{"compound": "Aurivillius-phase CaBi4Ti4O15", "space_group": "Cmc2_1, #36", "method": "HSE06", "computed bandgap energy [eV]": 3.95, "measured": "band gap = 3.36 eV"}
{"compound": "orthorhombic HoNiO3", "method": "HSE06", "remark": "4f levels left out", "computed bandgap energy [eV]": 0.00}